Computed values

HSE06, as a correction to r²SCAN+U+rVV10 run on calcium manganese oxide (Ca3Mn2O7) (Cmc2_1, orthorhombic), (011) facet (remark: from the mean of two unlike faces) finished: ionisation energy by HSE06 = 6.08 eV, electron affinity by HSE06 = 3.37 eV
HSE06+D3 run on ordered Cd0.75Zn0.25Te (P-43m, cubic) finished: net magnetic moment = 0.00 μB per atom
r²SCAN run on molybdenum nickel silicide (Mo12NiSi3) (Pmmm, orthorhombic) finished: bulk modulus = 265 GPa
HSE run on K5CuSb2 (R-3m) finished: computed band gap = 1.50 eV
r²SCAN run on Co-Ir compound CoIr (Pmma, orthorhombic), (100) facet finished: work function = 5.09 eV
RPBE run on In-Sn-Bi compound In5Sn2Bi5 (C2/m, monoclinic), (201) facet (remark: perhaps lowered by a distortion) finished: surface energy = 0.19 J/m²
r²SCAN run on Ni-Rh compound NiRh2 (Immm, orthorhombic), (011) facet finished: surface energy = 2.41 J/m²
HSE run on Mg2NF (I4_1/amd, tetragonal) finished: computed least direct gap = 3.68 eV, density = 3.10 g/cm³, energy above competing phases = 6 meV/atom [expt.: density 3.07 g/cm³ (tetragonal, X-ray density, powder X-ray diffraction)]
r²SCAN run on CaTaPd6 (P4/mmm) finished: volume = 16.1 Å³ per atom
r²SCAN run on chalcopyrite MgSiAs2 (I-42d, tetragonal) finished: binding energy of a hydrogen-like acceptor = 42.4 meV, orbital radius of a hydrogen-like acceptor = 15.4 Å, binding energy of a hydrogen-like donor = 42.4 meV, orbital radius of a hydrogen-like donor = 15.7 Å, static permittivity that screens a point charge = 10.8
G0W0@HSE06 run on ordered AgIn0.5Ga0.5S2 (I-4, tetragonal), start: HSE06 finished: least direct gap by G0W0 from HSE06 = 2.20 eV, excess of the least direct gap over the band gap by G0W0 from HSE06 = 0.00 eV
r²SCAN run on Fe-Co compound FeCo4 (I4/m, tetragonal), dilute Ag impurity finished: heat of solution of Ag = 1.52 eV, heat of solution of Ag at saturation = 1.52 eV, change of volume by one atom of Ag = 6.1 Å³